Simulation summary

* Co2 Ge2 Nd1 in I4/mmm, No. 139: GGA-PBEsol (remark: not the ground state) lattice constant a 3.933 Å, lattice constant c 10.28 Å, density 8.509 g/cm³, mean distance to the nearest neighbour 2.468 Å, shortest distance between two atoms 2.312 Å [observed: a = 4.038 Å (CeAl2Ga2 type)]
* 1T-TaSe2 in P-3m1, No. 164, P dopant on a Se site (PSe), 25% P doping, -2.25% biaxial strain in the (0001) plane: PBE+D3(BJ) density of states within about 0.4 eV of the Fermi level 0.432 states/eV per atom
* Gd1 K1 O2 in R-3m, No. 166, (11-20) surface, thickness t = 3.5 Å: GGA-PBEsol net magnetic moment 1.8 μB per atom
* La1 O12 Sc4 Y3 in Pm, No. 6: GGA-PBEsol formation energy -3.7 eV per atom